DFT results

Task: estimate the HISS result for Al<sub>2</sub>NP (Cm).
Answer: computed smallest direct gap 1.271 eV and hole mass (harmonic mean over directions) 0.455 m_e

Q: What does HSE give for Au<sub>Rh</sub> in Rh<sub>3</sub>Co (P6<sub>3</sub>/mmc) (site fraction 1/18) (remark: doubtful: the cells may be in different spin or electronic states, so their differences needn't come from the stated change)?
A: The density of states within about 0.4 eV of the Fermi level is 0.621 states/eV per atom, the spin polarisation near the Fermi level is -20.42 %, the net spin moment of the cell is 23.15 μB and the largest spin moment on one atom is 2.504 μB.